First-principles data

HSE predicts that Na4NiCo3O8 (R-3m, #166) has a theoretical energy gap of 0.74 eV.
G0W0 from PBE predicts that chalcopyrite copper gallium disulfide (I-42d, #122) (with r2SCAN cell and atomic positions) has a theoretical energy gap of 2.08 eV. In experiments on CuGaS2 (I-42d), the band gap is 2.5 eV (77 K, direct, A transition, E parallel c, wavelength derivative reflectivity).